First-principles data

Compound & Space group & System & Functional & Remark & Result \\
\hline
CuZnRhO4 & Imma, No. 74 & neutral V_Cu defect, periodic cell with 28 atoms & DFT-PBEsol & - & density of states within about 0.4 eV of the Fermi level 0.621 states/eV per atom \\
Ti2PdN & P6_3/mmc, No. 194 & neutral Pd_i defect, periodic cell with 32 atoms & DFT-r2SCAN & - & density of states within about 0.4 eV of the Fermi level 0.688 states/eV per atom \\
CaAuF4 & I4/mcm, No. 140 & neutral Ca_Au defect, periodic cell with 24 atoms & DFT-r2SCAN & doubtful: the average over energy may be far from the value at the Fermi level itself, and can even change the other way & density of states within about 0.4 eV of the Fermi level 0.332 states/eV per atom \\
Zr2AuAg & P4mm, No. 99 & neutral Zr_Au defect, periodic cell with 32 atoms & DFT-HSE06 & - & density of states within about 0.4 eV of the Fermi level 0.522 states/eV per atom \\
TiPt5P & P4/mmm & S substituting for P, 1 in 4 & SG4 & - & density of states within about 0.4 eV of the Fermi level 0.636 states/eV per atom \\
Ag4CuIn & P4/mmm, No. 123 & Mg_Ag defect (13-fold site), 1 out of 16 & DFT-PBEsol & doubtful & density of states within about 0.4 eV of the Fermi level 0.314 states/eV per atom \\
Zr2RuZn & P4/mmm & Ir substituting for Ru, 1 in 8 & DFT-r2SCAN & - & density of states within about 0.4 eV of the Fermi level 0.533 states/eV per atom \\
Sc5Cu2 & C2/c, No. 15 & neutral Cu_i defect, periodic cell with 28 atoms & DFT-HSE06 & - & density of states within about 0.4 eV of the Fermi level 0.618 states/eV per atom \\
CaZn3In4N4 & I4mm & - & DFT-PBEsol & doubtful & density of states within about 0.4 eV of the Fermi level 0.419 states/eV per atom \\
LaCrOSe2 & C2/m & Co substituting for Cr (12-fold site), 1 in 6 & DFT-PBEsol & - & density of states within about 0.4 eV of the Fermi level 0.200 states/eV per atom; spin polarisation near the Fermi level 45.10 %; net spin moment of the cell 15.35 μB; largest spin moment on one atom 2.851 μB \\
Ti3MoRuCo & P4mm, No. 99 & neutral V_Ti defect (next to 4 Co, 4 Ru and 6 Ti), periodic cell with 24 atoms & HSEsol & - & density of states within about 0.4 eV of the Fermi level 0.662 states/eV per atom; spin polarisation near the Fermi level -2.45 %; net spin moment of the cell 1.703 μB; largest spin moment on one atom 1.550 μB \\
Pd3In & Pm-3m & Sr substituting for In, 1 in 8 & DFT-HSE06 & - & density of states within about 0.4 eV of the Fermi level 0.517 states/eV per atom \\
USAs & P4/nmm & neutral S vacancy, 24-atom cell & DFT-PBEsol & - & density of states within about 0.4 eV of the Fermi level 1.765 states/eV per atom; spin polarisation near the Fermi level 66.75 %; net spin moment of the cell 18.71 μB; largest spin moment on one atom 1.981 μB \\
ordered In2S0.5SeTe1.5 & Cm, No. 8 & - & rMS-RPBEl & - & density of states within about 0.4 eV of the Fermi level 0.148 states/eV per atom \\
BaZrIr & P4/nmm, No. 129 & - & r2SCAN+rVV10 & - & density of states within about 0.4 eV of the Fermi level 0.895 states/eV per atom \\
PtCu & I4_1/amd, No. 141 & neutral V_Pt defect, periodic cell with 32 atoms & optB88-vdW & - & density of states within about 0.4 eV of the Fermi level 0.804 states/eV per atom \\